Simulation summary

a single Zn adatom on Co(0001) by transition-state theory on r2SCAN+rVV10 with RPBE's prefactor (remark: this method missed its lab check on barriers; only a scale, as the barrier is under 3 kT) → surface-diffusion hop rate per path, lowest-barrier direction, 25 °C 6.9e+10 s⁻¹, surface-diffusion hop rate per path, lowest-barrier direction, 100 °C 1.3e+11 s⁻¹, surface-diffusion hop rate per path, lowest-barrier direction, 250 °C 2.5e+11 s⁻¹, surface-diffusion hop rate per path, lowest-barrier direction, 400 °C 3.6e+11 s⁻¹
single Fe atom adsorbed on clean TiN(111) with Ti as the outermost layer by transition-state theory on r2SCAN+rVV10 with rev-vdW-DF2's prefactor (remark: this method missed its lab check on barriers; functionals disagree on its spin; the slab's magnetism may be an artefact) → surface-diffusion hop rate per path, lowest-barrier direction, 25 °C 1.5e+10 s⁻¹, surface-diffusion hop rate per path, lowest-barrier direction, 100 °C 4e+10 s⁻¹
single Ag adatom on H-terminated Si(111) (one H per surface Si atom) by transition-state theory on r2SCAN+rVV10 (remark: this method missed its lab check on barriers; may depend on the cell and k-mesh; only a scale, as the barrier is under 3 kT) → surface-diffusion hop rate per path, lowest-barrier direction, 100 °C 1.4e+11 s⁻¹, surface-diffusion hop rate per path, lowest-barrier direction, 250 °C 3e+11 s⁻¹, surface-diffusion hop rate per path, lowest-barrier direction, 400 °C 4.7e+11 s⁻¹
one Cu adatom on strained Ir(111) (εxx = εyy = +3%) by transition-state theory on RPBE with r2SCAN+rVV10's prefactor (remark: not checked against measurements) → surface-diffusion hop rate per path, lowest-barrier direction, 25 °C 1.3e+10 s⁻¹, surface-diffusion hop rate per path, lowest-barrier direction, 100 °C 3.6e+10 s⁻¹